Computed values

## ZnVO3 (space group Cmcm)
DFT-r2SCAN results
net moment: 0.2 μB per atom